First-principles data

[HISS] corundum (aluminium oxide), gallium-hydrogen pair (Ga_Al–Hᵢ), spin magnetic moments of 0 and 1 μB in charge states +1 and 0, respectively, metastable in charge state +1 (remark: one charge is never the lowest (negative U); one vibration describes it poorly; from an extrapolated curve; such barriers missed their lab check, and real ones can be far lower): classical barrier for electron capture at charge state +1 (configuration-coordinate diagram) = 0.30 eV, nonradiative electron capture barrier in the Marcus approximation, charge state +1 before capture = 0.18 eV
[rev-vdW-DF2] reaction SiH₃CH₃* → SiH₂CH₃* + H* on Si-terminated MnP-type RhSi(011) (axes b < a < c) precovered with 12.6 Si per nm², surface cell area 1.58 nm² (remark: the search may have missed a lower arrangement of the layer): Si-H separation at the saddle point for the dissociating bond = 1.77 angstrom, TS imaginary mode frequency with a frozen slab (absolute value) = 407 cm^-1, transition-state net Bader charge of the adsorbate = -0.23 e, ZPE correction to E_a,fwd = -0.09 eV
[TASK] C_O near the a-HfO₂/a-InGaZnO₄ interface, 0.9 Å into the a-InGaZnO₄ from interface 1 (remark: one site in one model; a metastable level in HSE06; the glass itself may hold the carrier; the same calculation in HSE06 missed its lab check): (-1/-2) charge transition level above the VBM of amorphous InGaZnO₄ = 2.33 eV
[r2SCAN molecular dynamics] m-HfO₂(1̄11) bearing 2.3 nm⁻² terminal and 2.3 nm⁻² bridging OH, then with Cl substituted for OH at 3.1 nm⁻², recoil ejection of HfCl from the surface, collective outward surface-normal recoil of 24.47 eV on HfCl with its co-shared ligands, 6 Hf-O, 1 Hf-Cl and 1 Cl-Hf substrate bonds, Hf 2.51 Å below the highest atom, 1.31 nm² cell, 0 K, one trajectory, ejecta = kicked atoms and ligands that came along, less those that separated: F_max, restoring force on the departing fragment = 5.72 eV/Å, vertical rise of the escaping fragment at the force maximum = 0.68 angstrom
[r2SCAN+rVV10] vacancy-compensated Y-doped Hf₀.₅Zr₀.₅O₂ in the antipolar Pbca structure, 12.5% Y on cation sites, 3.12% V_O on O sites, in-plane cell vectors of the polar phase's (111) plane scaled by 0% biaxial strain, own orientation of lowest energy, one special quasi-random Hf₁₄Zr₁₄Y₄O₆₂ cell (remark: not checked against measurements): shortest lattice parameter of the pseudocubic cell = 5.064 angstrom, intermediate pseudocubic lattice constant = 5.132 angstrom, longest edge of the pseudocubic cell = 5.237 angstrom
[rev-vdW-DF2] amorphous InGaZnO4 with 6.9 OH per nm², band of the W-F stretch of F bonded to W (the higher in wavenumber of 2 such; one mode per cell) at the reacting site before the step O-H* + O-WF5* → (O)2WF4* + HF (earlier: WF6 binds at O-H and loses F as HF), 1.2 nm² cell (remark: one small patch, and a learned potential made the glass): bond length averaged over the stretching bonds = 1.878 angstrom
[r2SCAN meta-GGA] amorphous In-Ga-Zn oxide (In:Ga:Zn = 1:4:1), O atom (bonded to 1 In and 2 Ga at 1.78 to 2.15 Å), defect-free, quenched sample 4 (remark: such values missed their lab check; a learned potential made the glass): ¹⁷O quadrupole coupling C_Q (eQV_zz/h) = 5.16 MHz, EFG asymmetry parameter η = 0.71
[r2SCAN+rVV10] α-AlF₃(011̄2), 5c site, top Al atom (originally bonded to 5 F) carrying 1 OiPr (the surface has 1 F fewer), 1.92 nm² surface cell: Bader atomic charge of Al = 2.64 e, total ligand charge from Bader analysis = -0.80 e, Al atom outward displacement = 0.10 angstrom, length of the shortest bond between Al and a surface atom = 1.76 angstrom, number of remaining Al–surface bonds = 4